orthorhombic chromium monoboride | DFT (r2SCAN) | shear modulus 235 GPa | elastic modulus 544 GPa
cubic thallium vanadium sulfide (I-43m, #217) | DFT (PBE) | calculated Eg^dir 1.97 eV [experimental value: optical gap 1.8 eV (optical transmittance edge)]
tetragonal TiMn4ZnGa2 (I4_1/amd, #141) | DFT (PBEsol) | formation energy -0.1 eV/atom
triclinic ScCrTi2O6 (P1, #1) | r2SCAN+U | magnetization M 0.0 μ_B/atom
orthorhombic CsAgF5 (Ima2, #46) | r2SCAN+rVV10 (remark: the magnetic order is undecided) | largest site-resolved magnetic moment 0.48 μ_B | Js 0.09 T | energy of the lowest non-ferromagnetic order relative to the ferromagnetic state 0.0 meV per magnetic atom
monoclinic Na2BaCu2As2 (Pm, #6) | hybrid DFT (HSE06) | calculated band gap Eg 1.2 eV
Na3VO4 (I-42m) | DFT (r2SCAN) | volume 15 Å³ per atom
half-Heusler YAuSn | DFT (r2SCAN) | ρ_calc 8.95 g/cc | decomposition energy ΔEd (compound minus competing phases) -176 meV atom⁻¹ | E_coh 4.56 eV/atom
orthorhombic LiFe2SbO6 (Pnn2, #34) | r2SCAN+U | ρ_calc 5.26 g/cc | decomposition energy ΔEd (compound minus competing phases) 34 meV atom⁻¹
cubic caesium hexafluoroarsenate (F-43m, #216) | DFT (r2SCAN) | formation energy -2.6 eV/atom
C15 cerium dialuminide | DFT (r2SCAN) | largest site-resolved magnetic moment 0.95 μ_B [experimental value: ordered moment 0.8 μB (for Ce, approximate amplitude of sinusoidally modulated moment (spin density wave))]
rhombohedral Zr2MnFe3 (R-3m, #166), no spin | DFT (r2SCAN) | ρ_calc 8.23 g/cc | E_coh 4.58 eV/atom | electronic density of states at the Fermi level N(EF) 1.40 per eV per atom